Simulation summary

1. Mo(110) (clean surface), reaction [C6H17N2Si]* + Ru(tmm)(CO)3 → [C6H17N2Si]Ru(tmm)(CO)2* + CO (Ru(tmm)(CO)3 = tricarbonyl(trimethylenemethane)ruthenium) at a full inhibitor layer of bis(dimethylamino)dimethylsilane (bound by SiMe2(NMe2)2 → SiC6H17N2* + ½ H2; 2.0 per nm²), 1.54 nm² cell: rev-vdW-DF2//r2SCAN+rVV10 (remark: not checked against measurements; from a constrained structure, not a true saddle; the true top may be higher) transition-state energy relative to the separated reactants 1.63 eV, ETS − EIS, with the adsorbed state as initial state (IS) 2.01 eV